Crystal & System & Theory & Remark & Activation barrier for moving 10 Å from the ground-state site [eV] \\
\hline
interstitial Ga atom in organosilicate glass (SiCOH) with CH3:Si = 1:1 & q = +1, mean over supercells & PBEsol on r2SCAN geometries & not checked against measurements; the glass is a bond-switching model & 0.78 \\
an extra Na atom in porous organosilicate glass (SiCOH) with two methyl groups to three Si & charge +1, mean over cells & r2SCAN+rVV10 on r2SCAN geometries & not checked against measurements; the glass is a bond-switching model; a saddle is unconfirmed & 0.65 \\
atomic Li incorporated interstitially in a-C:H ([H] = 36 at.%) & q = 0, mean over supercells & r2SCAN+rVV10 on r2SCAN geometries & not checked against measurements; the glass is a bond-switching model; charge or spin leaves the guest in some cells & 1.31 \\
an extra Zn atom in amorphous silicon oxycarbide with 9% C and no H & charge 0, mean over cells & r²SCAN & not checked against measurements; the glass is a bond-switching model; a lower path may be missing & 1.61 \\
amorphous ZrO₂ with one added Al atom & q = +3, mean over supercells & r2SCAN+rVV10 on r2SCAN geometries & not checked against measurements; a learned potential made the glass; a lower path may be missing & 3.68 \\
single La impurity in hydrogenated a-SiC with 42% H & q = +1, mean over supercells & HSE06 on r2SCAN geometries & not checked against measurements; the glass is a bond-switching model; a lower path may be missing & 2.89 \\
amorphous TiSi₂O₆ with one added Cu atom & q = +1, mean over supercells & PBEsol on r2SCAN geometries & not checked against measurements; a learned potential made the glass & 0.94 \\
amorphous Nb₂O₅ with one added Cu atom & q = +1, mean over supercells & HSE06 on r2SCAN geometries & not checked against measurements; a learned potential made the glass & 0.82 \\
amorphous Y₂Si₂O₇ with one added Li atom & q = +1, mean over supercells & r2SCAN+rVV10 on r2SCAN geometries & not checked against measurements; a learned potential made the glass & 1.52 \\
an extra Ge atom in hydrogenated amorphous silicon nitride (SiN:H) with 20% H & charge 0, mean over cells & DD-PBE0 on r2SCAN geometries & not checked against measurements; the glass is a bond-switching model; a lower path may be missing; the guest binds to a flaw of the glass in some cells & 2.98 \\
amorphous Y₂O₃ with one added Al atom & q = +1, mean over supercells & r²SCAN & not checked against measurements; a learned potential made the glass; charge or spin leaves the guest in some cells; a saddle is unconfirmed; a lower path may be missing & 3.61 \\
amorphous Zr₂Al₂O₇ with one added Na atom & q = +1, mean over supercells & PBEsol on r2SCAN geometries & not checked against measurements; a learned potential made the glass & 2.18 \\
amorphous InGaZnO₄ with one added Be atom & q = +2, mean over supercells & r²SCAN & not checked against measurements; a learned potential made the glass; a lower path may be missing & 2.53 \\
additional Cu atom in organosilicate glass (SiCOH) with a 25% fraction of CH₂ bridging groups & q = 0, mean over supercells & r2SCAN+rVV10 on r2SCAN geometries & not checked against measurements; the glass is a bond-switching model; a saddle is unconfirmed & 0.95 \\
amorphous LaAlO₃ with one added Li atom & q = +1, mean over supercells & r²SCAN & not checked against measurements; a learned potential made the glass & 1.65 \\
amorphous Si₃N₄ with one added Sr atom & q = 0, mean over supercells & DD-PBE0 on r2SCAN geometries & not checked against measurements; a learned potential made the glass; the guest binds to a flaw of the glass in some cells; a lower path may be missing & 6.44 \\
an extra Ga atom in porous organosilicate glass (SiCOH) with two methyl groups to three Si & charge +1, mean over cells & DD-PBE0 on r2SCAN geometries & not checked against measurements; the glass is a bond-switching model & 0.45 \\
amorphous Si₂N₂O with one added Ru atom & q = 0, mean over supercells & r2SCAN+rVV10 on r2SCAN geometries & not checked against measurements; a learned potential made the glass; the guest binds to a flaw of the glass in some cells & 3.01 \\
an extra Pb atom in hydrogenated amorphous silicon carbonitride (SiCN:H) with 39% H & charge 0, mean over cells & PBEsol on r2SCAN geometries & not checked against measurements; the glass is a bond-switching model; a lower path may be missing; charge or spin leaves the guest in some cells; an electronic state is unsure & 2.87 \\
amorphous TiO₂ with one added Mg atom & q = +2, mean over supercells & r²SCAN & not checked against measurements; a learned potential made the glass & 2.35 \\
an extra Cu atom in phosphosilicate glass with one P to eight Si & charge +1, mean over cells & r²SCAN & not checked against measurements; the glass is a bond-switching model & 1.06 \\
an extra Sb atom in amorphous Si2N2O & charge 0, mean over cells & DD-PBE0 on r2SCAN geometries & not checked against measurements; a learned potential made the glass; the guest binds to a flaw of the glass in some cells & 3.77 \\
an extra Li atom in borophosphosilicate glass with three B and two P to 14 Si & charge +1, mean over cells & r2SCAN+rVV10 on r2SCAN geometries & not checked against measurements; the glass is a bond-switching model & 1.49 \\
Sn interstitial in hydrogenated amorphous silicon carbonitride (a-SiCN:H, 39 at.% H) & q = 0, mean over supercells & HSE06 on r2SCAN geometries & not checked against measurements; the glass is a bond-switching model; a lower path may be missing; an electronic state is unsure & 2.78 \\